Simulation summary

1. stack of monoclinic HfO2(010) between W(110) electrodes with 5.6 more O per nm², IF2: r2SCAN (remark: one small model of the interface; the same calculation in HSE06 failed its lab check) E_CBM(oxide) − EF 1.51 eV
2. a stack of amorphous HfO2 between TiN(111) electrodes with 5.2 more O per nm², interface 2: PBEsol (remark: one small model of the interface; the same calculation in HSE06 failed its lab check) E_CBM(oxide) − EF 0.54 eV
3. a stack of monoclinic ZrO2(010) between TiN(001) electrodes, interface 2: r2SCAN (remark: one small model of the interface; the same calculation in HSE06 failed its lab check) E_CBM(oxide) − EF 0.35 eV
4. a stack of amorphous Al2O3 between W(110) electrodes with 6.2 more O per nm², interface 2: HSE06 (remark: one small model of the interface; this method failed its lab check) E_CBM(oxide) − EF 1.55 eV
5. amorphous HfO2 film with Ti3AlC(001) top and bottom electrodes, IF2: LAK (remark: one small model of the interface; the same calculation in HSE06 failed its lab check) E_CBM(oxide) − EF 0.63 eV
6. MIM capacitor stack with an amorphous Al2O3 dielectric and Mo(110) electrodes, IF2: PBEsol (remark: one small model of the interface; the same calculation in HSE06 failed its lab check) E_CBM(oxide) − EF 0.98 eV